Compound	Symmetry	System	Theory	Remark	Surface energy per unit area [J/m^2]
U$_2$PN$_2$	P$\bar{3}$m1	(10$\bar{1}$1) surface, 5.8-Å-thick slab	LDA	doubtful	2.27